Eu-Au compound Eu₃Au₂ (R3̄)
functional: r2SCAN
resistivity × MFP, worst axis: 40.6 ×10⁻¹⁶ Ω m²
charge-current spin polarization P_j: -23 %

La-Co-In compound La₁₁Co₅In (C2/m)
functional: r2SCAN
average La Bader charge: 0.87 e
average Co Bader charge: -1.57 e
average In Bader charge: -1.68 e

AgZn3 (P63/mmc)
functional: r2SCAN
reflection dip wavelength λ_dip: 720 nm
minimum reflectance of the dip: 49 %

Ti-Nb-Mo compound Ti₃Nb₂Mo (P2₁/m)
functional: r2SCAN
Ti 3d projected DOS at the Fermi level (states/eV per Ti atom): 1.07
Nb 4d projected DOS at the Fermi level (states/eV per Nb atom): 0.86
Mo 4d projected DOS at the Fermi level (states/eV per Mo atom): 0.56